DFT results

O10 Ru3 Ti2 (space group Cmmm) / r2SCAN / net spin moment 0.00 μ_B/atom
Cd1 F6 Hg1 K2 (010) surface (space group P2_1/c) / r2SCAN+rVV10 / γ_surf 0.53 J/m^2
Au15 Cu2 In2 Nb1 (100) surface (space group Pm) / r2SCAN (remark: on the Cu side of (100), next to Au and Cu) / energy barrier for H2 dissociation from the molecularly adsorbed state (r²SCAN) 0.63 eV / E_a(H2(g) dissociative adsorption, r2SCAN) 0.44 eV / r2SCAN dissociative adsorption energy of H2 (adjacent fragments) 0.10 eV / r²SCAN transition state energy for dissociative chemisorption of H2 0.44 eV
Mg1 N4 Na4 W1 (space group I222) / HSE06 / mean atomic volume 15.0 Å^3/atom
Cs2 O12 Te3 Zr1 (space group P4_332) / a learned potential, on slabs that it relaxed and DFT didn't / area-weighted surface energy of the Wulff shape (MLIP-relaxed slabs, no DFT relaxation) 1.26 J/m^2 / area fraction of the dominant facet family in the Wulff shape (MLIP-relaxed slabs, no DFT relaxation) 86 % / flatness of the equilibrium crystal shape from slabs relaxed with a machine-learning potential rather than DFT 1 / elongation of the Wulff construction from slabs optimized with a machine learning interatomic potential but not with DFT 1 / equilibrium morphology sphericity (slabs optimised by ML potential, not by DFT) 0.96
Ti2Ta5W2Hg2B16 (space group R-3m) / r2SCAN / net spin moment 0.00 μ_B/atom
As1 K1 Mo2 O12 V2 (space group P-1) / r2SCAN+rVV10 / formation energy from the elements -2.19 eV per atom
Cu3 Ni1 (112) surface (space group Cmmm), no spin / RPBE / vacuum work function 4.59 eV
Ni3 O20 Ta7 (space group Cmmm) / r2SCAN / theoretical E_gap 0.12 eV
F30 H11 Li1 N6 Sc12 (space group P1) / derived from HSE06, and from the study of self-trapping (r2SCAN, with the carrier's self-interaction removed), with any spin-orbit correction / theoretical bandgap with any SOC correction, minus the depth of the hole polaron level 1.80 eV
Cu1 O3 Y1 (space group Pbcm) / r2SCAN+U / shear modulus G 68 GPa / elastic modulus 175 GPa
Be3 Cd1 S4 (40-1) surface (space group P2_1) / r2SCAN+rVV10 / γ_surf 0.68 J/m^2